Calculated properties

When orthorhombic MnFe(PO4)2 (Pmn2_1) is calculated with r²SCAN+U, the average volume of manganese atoms by Bader partitioning is 8.4 Å³, the average volume of iron atoms by Bader partitioning is 8.0 Å³, the average volume of phosphorus atoms by Bader partitioning is 2.7 Å³ and the average volume of oxygen atoms by Bader partitioning is 14.6 Å³.
We ran r²SCAN on trigonal Rb3Li2GaF9 (P-3m1) and found that its average volume of rubidium atoms by Bader partitioning is 21.4 Å³, its average volume of lithium atoms by Bader partitioning is 3.2 Å³, its average volume of gallium atoms by Bader partitioning is 6.5 Å³ and its average volume of fluorine atoms by Bader partitioning is 14.0 Å³.